DFT results

rev-vdW-DF2 predicts that RuH adsorbed on Ru(0001) (remark: this method missed its lab check) has an energy of formation from Ru(s) and H2(g) of 0.96 eV. r²SCAN+rVV10//rev-vdW-DF2 predicts that BCl2 adsorbed on Mo(111) (remark: the same calculation in rev-vdW-DF2 missed its lab check) has a formation energy (gas-phase references: HCl, BH3, H2) of -3.50 eV. DD-PBE0 gives interstitial O in amorphous InGaZnO4 of low density (5.24 g/cm³) (at a site where it rests at charge 0 as a peroxide ion, with O bonded to Ga at 1.99 Å, In at 2.21 Å, and O bonded to Zn at 2.07 Å, In at 2.25 Å, Zn at 2.29 Å, Fermi level at the conduction band minimum, against ½O2) (remark: a learned potential made the glass; not checked against measurements, and a related check on crystals missed; one site in one model) a formation energy in charge state 0 of 0.78 eV.